amorphous Ga-Zn-O with Ga:Zn = 1:2, O atom (bonded to 2 Ga and 1 Zn at 1.84 to 1.95 Å) (the lower in coupling of 2 such), defect-free, quenched sample 4 by LAK on r²SCAN geometries (remark: such values missed their lab check; a learned potential made the glass) -> ¹⁷O quadrupole coupling C_Q (eQV_zz/h) 3.51 MHz
amorphous In-Ga-Zn oxide (In:Ga:Zn = 5:1:6), O atom (bonded to 2 In and 2 Zn; 3.17 Å from the defect) at an O vacancy holding one H (charge -1; as H on metal; the missing O was bonded to 2 In and 2 Zn; nearest metals Zn at 2.0 Å, In at 2.0 Å, Zn at 2.2 Å, In at 2.4 Å and Zn at 3.1 Å) by LAK on r²SCAN geometries (remark: such values missed their lab check; a learned potential made the glass; it may ionize in a larger cell; metals trap two of the electrons, and in HSE06 such forms are almost never as stable as charge +1) -> ¹⁷O quadrupole coupling C_Q (eQV_zz/h) -2.10 MHz
amorphous indium gallium zinc oxide with an atomic ratio of In:Ga:Zn = 4:1:1, O atom (bonded to 4 In; 3.92 Å from the defect) at an O vacancy with one H 3.7 Å away (charge -1; as H on metal; the missing O was bonded to 4 In; the metals nearest to the vacant site are Ga at 1.7 Å, In at 1.7 Å, In at 1.8 Å, In at 3.2 Å and Zn at 3.6 Å) by HSE06 on r²SCAN geometries (remark: such values missed their lab check; a learned potential made the glass; it may ionize in a larger cell; metals trap two of the electrons, and in HSE06 such forms are almost never as stable as charge +1) -> ¹⁷O quadrupole coupling C_Q (eQV_zz/h) -2.59 MHz
amorphous Ga-Zn-O with Ga:Zn = 2:1, O atom (bonded to 3 Ga; 3.67 Å from the defect) at an O vacancy (charge +2; the missing O was bonded to 3 Ga; nearest metals Ga at 1.7 Å, Ga at 1.9 Å, Ga at 2.5 Å, Ga at 3.3 Å and Zn at 3.3 Å) by DFT-r2SCAN (remark: such values missed their lab check; a learned potential made the glass; includes a lasting rearrangement of the glass) -> ¹⁷O quadrupole coupling C_Q (eQV_zz/h) 3.73 MHz, quadrupolar asymmetry 0.16
amorphous indium gallium zinc oxide with an atomic ratio of In:Ga:Zn = 3:1:1, O atom (of a hydroxyl; neighbours In at 2.13 Å (which has 5 O), In at 2.16 Å (5 O); H at 0.983 Å; 0.98 Å from the defect) at interstitial H (charge -1; as a hydroxyl; nearest metals In at 2.4 Å, In at 2.7 Å, In at 2.7 Å, In at 3.0 Å and Ga at 3.2 Å) by DFT-r2SCAN (remark: such values missed their lab check; a learned potential made the glass; the structure isn't a minimum in HSE06; it may ionize in a larger cell; metals trap two of the electrons, and in HSE06 such forms are almost never as stable as charge +1) -> ¹⁷O quadrupole coupling C_Q (eQV_zz/h) -5.15 MHz, quadrupolar asymmetry 0.57
amorphous In-Zn-O with In:Zn = 1:5, O atom (bonded to 2 In and 1 Zn at 1.96 to 2.14 Å), defect-free, quenched sample 3 by r²SCAN with semicore states (remark: such values missed their lab check; a learned potential made the glass) -> ¹⁷O quadrupole coupling C_Q (eQV_zz/h) 5.37 MHz
amorphous In-Ga oxide (In:Ga = 2:1), O atom (bonded to 3 In and 1 Ga; 3.14 Å from the defect) at an O vacancy holding one H (charge +1; as H on metal; the missing O was bonded to 2 In and 2 Ga; nearest metals In at 1.9 Å, Ga at 2.0 Å, In at 2.1 Å, Ga at 2.9 Å and Ga at 3.6 Å) by LAK on r²SCAN geometries (remark: such values missed their lab check; a learned potential made the glass; includes a lasting rearrangement of the glass) -> ¹⁷O quadrupole coupling C_Q (eQV_zz/h) 3.21 MHz
amorphous In-Ga-O with In:Ga = 1:5, O atom (bonded to 3 Ga; 3.84 Å from the defect) at an O vacancy holding one H (charge -1; as H on metal; the missing O was bonded to 1 In and 2 Ga; nearest metals Ga at 1.6 Å, In at 1.7 Å, Ga at 2.2 Å, Ga at 3.3 Å and In at 3.4 Å) by LAK on r²SCAN geometries (remark: such values missed their lab check; a learned potential made the glass; metals trap two of the electrons, and in HSE06 such forms are almost never as stable as charge +1; includes a lasting rearrangement of the glass) -> ¹⁷O quadrupole coupling C_Q (eQV_zz/h) 6.13 MHz
amorphous In2O3, O atom (bonded to 4 In; to 3 In without the defect; 3.34 Å from the defect) at an O vacancy holding two H (charge 0; as two H on metals; the missing O was bonded to 3 In; nearest metals In at 2.2 Å, In at 2.3 Å, In at 2.4 Å, In at 3.2 Å and In at 3.2 Å) by DFT-r2SCAN (remark: such values missed their lab check; a learned potential made the glass) -> ¹⁷O quadrupole coupling C_Q (eQV_zz/h) 2.43 MHz, quadrupolar asymmetry 0.71
amorphous Ga2O3, O atom (bonded to 3 Ga; 2.86 Å from the defect) (the lower in coupling of 2 such) at interstitial H (charge +1; as a hydroxyl; nearest metals Ga at 2.5 Å, Ga at 2.5 Å, Ga at 2.8 Å, Ga at 2.9 Å and Ga at 3.2 Å) by LAK on r²SCAN geometries (remark: such values missed their lab check; a learned potential made the glass; includes a lasting rearrangement of the glass) -> ¹⁷O quadrupole coupling C_Q (eQV_zz/h) 4.84 MHz
amorphous In-Ga-Zn oxide (In:Ga:Zn = 3:2:1), O atom (bonded to 2 In and 1 Ga; 3.16 Å from the defect) at an O vacancy holding two H (charge +2; as one H on metal and a hydroxyl; the missing O was bonded to 2 In and 1 Ga; nearest metals In at 2.0 Å, In at 2.1 Å, Ga at 2.8 Å, Ga at 3.0 Å and Ga at 3.4 Å) by LAK on r²SCAN geometries (remark: such values missed their lab check; a learned potential made the glass) -> ¹⁷O quadrupole coupling C_Q (eQV_zz/h) 3.38 MHz
amorphous Ga-Zn-O with Ga:Zn = 1:1, O atom (bonded to 3 Ga at 1.89 Å), defect-free, quenched sample 5 by LAK on r²SCAN geometries (remark: such values missed their lab check; a learned potential made the glass) -> ¹⁷O quadrupole coupling C_Q (eQV_zz/h) 4.43 MHz